First-principles data

Compound	Symmetry	System	Functional	Distance from Cl to B (the nearest B) [Å]	Distance from Cl to N (the 2 nearest N) [Å]
BN	F-43m	interstitial Cl, charge +1	r²SCAN	1.60	1.68